- interstitial O near the interface of SiO2 on the polar faces of 4H-SiC, 0.7 Å into the amorphous SiO2 from interface 1, the Si face, (0001), of 4H-SiC against SiO2, bonded to 1 C + 1 Si at charge +2, bonded to 1 Si at charge -2: HISS (remark: one site in one model; shallow levels aren't counted) stable charge state at the VBM of 4H-SiC 2 e, thermodynamically stable charge state with the Fermi level at the 4H-SiC CBM 0.00 e